When the ligand redistribution WH₃F₃(g) + SiH₄(g) → WH₄F₂(g) + SiH₃F(g) is calculated with transition-state theory with Eckart tunneling on CCSD(T)//ωB97X-D3(BJ) (remark: not checked against measurements; its basis overbinds saddles with such heavy atoms, so the barrier is probably too low), the log10(k∞/cm³ molecule⁻¹ s⁻¹) at 100 °C is -19.2, the log10(k∞/cm³ molecule⁻¹ s⁻¹) at 200 °C is -18.0, the log10(k∞/cm³ molecule⁻¹ s⁻¹) at 300 °C is -17.2 and the log10(k∞/cm³ molecule⁻¹ s⁻¹) at 400 °C is -16.6.
When a free-standing (100) nanofilm (thickness 1.07 nm) of Al₂Sc in Fd-3m, #227 (11 atomic planes, Al termination top and bottom, 300 K, I ∥ the more conductive in-plane <110> axis) is calculated with RPBE on rescaled r2SCAN geometries (remark: not checked against measurements), the width-normalised ballistic conductance for a chemical potential shift of -0.2 eV is 4.75 G₀/nm, the width-normalised ballistic conductance for a chemical potential shift of -0.1 eV is 5.26 G₀/nm, the width-normalised ballistic conductance for a chemical potential shift of +0.1 eV is 5.36 G₀/nm and the width-normalised ballistic conductance for a chemical potential shift of +0.2 eV is 5.80 G₀/nm.